DFT results

crystal, space group, case, method, remark, top optical phonon [cm-1]
Mn₂Ni₃AlS₈, R3̄m, -, PET-OMat-S (machine-learned potential), without LO-TO splitting, 381
ReNiSn, F4̄3m, -, r2SCAN, without LO-TO splitting, 241
Ti5Co, Cmmm, -, PET-OMat-S (machine-learned potential), without LO-TO splitting, 265
Mg₃Bi₂S₂Cl₈, C2/m, -, SevenNet-l3i5+D3(BJ) (machine-learned potential), without LO-TO splitting, 463
Ni7Cu2, P-31m, -, PBEsol, without LO-TO splitting, 279
LiLa₂AuO₂Te₂, P4̄m2, -, MACE-MPA-0+D3(BJ) (machine-learned potential), without LO-TO splitting, 425
ZrGaNi₆, P4/mmm, -, PBEsol, without LO-TO splitting, 270
Ir₄Al₅, P1̄, -, MACE-MPA-0 (machine-learned potential), without LO-TO splitting, 334
zinc metasilicate, Ibam, uniaxially strained by +2% along [001], r2SCAN, without LO-TO splitting, 1092
KGaOS, Pmm2, -, LDA, without LO-TO splitting, 472
thallium hexachlorostannate, Fm3̄m, +1.5% isotropic strain within the (001) plane, PBEsol, without LO-TO splitting, 309
Rb₂CaHgF₆, Fm3̄m, -, PBEsol, without LO-TO splitting, 483
ZrCo₅, P6/mmm, -, HSE06, doubtful; without LO-TO splitting, 337
KrF₃, P2₁/c, 1 GPa, r²SCAN+D3(BJ), without LO-TO splitting, 585
Zr₃In₂, R3̄m, -, PET-OMat-S (machine-learned potential), without LO-TO splitting, 177
W₂Mn₄GeSi, P4/mmm, -, PBEsol, without LO-TO splitting, 346
YCo₂Al₂, I4/mmm, -, HSE06, without LO-TO splitting, 338
AuPt2CoGe2, P-6m2, -, r2SCAN, without LO-TO splitting, 219
C4H6O2Te2, P-1, -, r²SCAN+D4, without LO-TO splitting, 3152
CdPbP₂, P4̄m2, -, PBEsol, without LO-TO splitting, 291
Gd₂Pd₆In, P3̄m1, -, HSE06, without LO-TO splitting, 252
In₄Pb, P3̄m1, -, PET-MAD-S 1.6 (machine-learned potential), without LO-TO splitting, 109
TiPtAg₂, P2₁/m, -, EAM (force field), without LO-TO splitting, 232
EuMgAl₃, I4̄m2, -, PBEsol, without LO-TO splitting, 389
La₃SO₃, R3̄, -, SevenNet-l3i5 (machine-learned potential), without LO-TO splitting, 407
Hf2PdSi2, C2/m, -, PET-OMat-S (machine-learned potential), without LO-TO splitting, 439
CrIrPd₆, P4/mmm, -, PET-OMat-S (machine-learned potential), without LO-TO splitting, 215
Heusler UNi₂In, -, +2.4% isotropic strain within the (001) plane, r2SCAN, without LO-TO splitting, 164
Ag₄In₂SnSb, Pm, -, MACE-MPA-0 (machine-learned potential), doubtful: it relaxed to a cell whose proportions differ from the given one's by over 8%; without LO-TO splitting, 133
Y₃In₄Al₂, C2/m, -, PET-OMat-S (machine-learned potential), without LO-TO splitting, 260
Ag₅Cu, P4/mmm, -, AM05, without LO-TO splitting, 213
CdSnSeTe, -, 2D slab, r2SCAN, without LO-TO splitting, 176